Computed values

With r2SCAN+rVV10, we obtain for the (20-1) face of Ba3Ge2N2 (P21/m) a vacuum work function of 2.6 eV.
With HSE, we obtain for CrO2 (Pnma) a calculated band-gap energy of 0.8 eV.
Calculations on ZnGa4As4S (R3m) with DD-r2SCANH with spin-orbit coupling yield a calculated band-gap energy of 1.4 eV.
Calculations on the (30-32) face of ZrCoSn (P-62m) with r²SCAN yield a surface energy per unit area of 1.6 J/m².
With r2SCAN+rVV10, with independent particles, we obtain for Sc3As2S (Immm) a film extinction coefficient at 193 nm of 1.77 and a n (film, λ = 193 nm) of 1.86.
As measured, WC (P-6m2) has a mean surface energy of 2.8 J/m². With r²SCAN, we obtain for the (30-31) face of hexagonal WC (P-6m2) a surface energy per unit area of 4.0 J/m².
Calculations on Y5N4 (P-3m1) with LDA yield a net magnetic moment μ of 0.0 Bohr magnetons per atom.
Calculations on Tm3S4 (Cmmm) with r2SCAN+rVV10 yield a smallest principal value of ħω_p of 3.47 eV, a principal plasma energy ratio ħω_p,mid/ħω_p,max of 0.98, a flat-surface solar absorptance of 59 %, a visible light transmittance of a film 10 nm thick of 90 %, a LSPR quality factor −ε′/ε″ (λ = 633 nm) of 0.00 and a reflectivity at 633 nm of 6 %.
With Boltzmann equation in r2SCAN+rVV10, we obtain for Tl3CuBr6 (P21/c) a mean ratio of phonon line width to phonon frequency at 300 K (DFT-BTE, r2SCAN) of 17.12 %.
With GGA-PBEsol, we obtain for Sc2ZrN3 (Immm) a formation enthalpy of -2.1 eV per atom.
With r²SCAN, we obtain for the (110) surface of Y2W2O9 (P21/c) a surface energy per unit area of 0.9 J/m².
Calculations on CaCu3Sn4O12 (Im-3) with harmonic phonons (r2SCAN+U, with PBEsol+U's Born charges) yield a lowest optical phonon frequency at Γ from r2SCAN+U (negative if imaginary) of 89 1/cm, a r²SCAN+U mean phonon frequency ⟨ω⟩ of 351 1/cm, a vibrational zero-point energy at the r2SCAN+U level of 65.3 meV/atom, an upper limit of the r²SCAN+U phonon spectrum of 718 1/cm, a 1D u_rms(Cu) at 0 K (r2SCAN+U) of 0.0391 Å and a mean force constant of the copper sublattice at the r²SCAN+U level of 209 N/m.
Calculations on ScIn3S6 (R3) with HSE yield a formation enthalpy of -1.0 eV per atom.
Calculations on Y3Ag4Sn4 (C2/m) with r²SCAN yield a formation enthalpy of -0.5 eV per atom.
With r²SCAN, we obtain for LuNi4As2 (P42/mnm) a rigidity modulus of 68 GPa and a Young's modulus E of 179 GPa.
With r²SCAN, we obtain for Ta4NiGa (P4/mcc) a rigidity modulus of 133 GPa and a Young's modulus E of 330 GPa.